First-principles data

rev-vdW-DF2//r2SCAN+rVV10 gives the reaction Ru(tmm)(CO)3 → Ru(tmm)(CO)2* + CO (Ru(tmm)(CO)3 = tricarbonyl(trimethylenemethane)ruthenium) at a full inhibitor layer of (3-aminopropyl)triethoxysilane (bound by APTES + H* → SiC7H18NO2* + C2H6O; 1.4 per nm²) on a-SiO₂ (4.1 OH/nm²) (cell footprint 1.45 nm²) (remark: not checked against measurements; from a constrained structure, not a true saddle; one patch of a glass that a learned potential made; the slab has a lower form) a saddle-point energy relative to the isolated reactants of 1.77 eV, an activation barrier relative to the adsorbed state of 2.32 eV and a transition-state energy difference between the inhibited and uninhibited surfaces (inhibited − uninhibited, each at its best site) of 0.69 eV.
rev-vdW-DF2//r2SCAN+rVV10 predicts that MeCHO adsorbed on amorphous HfO2 with 6.7 OH per nm² (coverage 0.84 per nm², intact) (remark: not checked against measurements; one small patch, and a learned potential made the glass; a bond of the surface opens) has an E_ads (negative for stable adsorption) of -1.05 eV.
r2SCAN+rVV10 gives a shorted capacitor of tetragonal (P4mm) KNbO3 (001) between Ru-ended RuAl(001) electrodes (17 cation planes thick, ending in NbO2, CsCl-type RuAl strained to fit the film, abrupt single-domain model, planes counted from the interface that the polarization points away from) (remark: not checked against measurements; the electrode is strained by up to 5.8%) an average cation charge from Bader analysis in cation layer 1 of 2.53 e, an average cation charge from Bader analysis in cation layer 2 of 0.83 e, an average cation charge from Bader analysis in cation layer 3 of 2.86 e, an average cation charge from Bader analysis in cation layer 4 of 0.83 e, an average cation charge from Bader analysis in cation layer 5 of 2.86 e and an average cation charge from Bader analysis in cation layer 6 of 0.83 e.
r2SCAN + a wind-force scattering model predicts that the Sn solute–vacancy exchange jump into a neighboring Ru site of Ru [P6₃/mmc] (hop length 2.7 Å, hop vector (1, 1, 0) in units of the lattice vectors a, b, c) (remark: this method missed its lab check; its sign is often wrong in transition metals) has a wind effective valence times resistivity, K, with the current parallel to the atomic jump (negative sign for a wind force along the electron flow) of 83 uOhm cm.